formula; case; method; remark; quadrupole coupling C_Q of ⁷¹Ga [MHz]
amorphous indium-gallium oxide (1:5 In:Ga); "Ga atom (bonded to 4 O; 3.52 Å from the defect) at an O vacancy with two H 3.9 and 4.1 Å away (charge 0; as two H on metals; the missing O was bonded to 3 Ga; the metals nearest to the vacant site are Ga at 2.1 Å, Ga at 2.1 Å, Ga at 2.8 Å, Ga at 2.9 Å and Ga at 2.9 Å)"; HSE06 on r²SCAN geometries; "such values missed their lab check; a learned potential made the glass; includes a lasting rearrangement of the glass"; 18.4